According to DFT-LDA, a bilayer of α-In2Se3-type In2Te3 (fourfold side up) on α-In2Se3-type In2Te3 (fourfold side down) midway between AbBcA BaCcB and AbBcA CbAaC stacking (stacking written from the bottom layer up, anion sites capitalized) (remark: not checked against measurements; a layer's own planes slip at some shifts, so it may keep its form only by symmetry) has an energy relative to AbBcA BaCcB stacking of 37.76 meV per unit cell and an interlayer spacing between the facing atomic planes of 3.007 Å.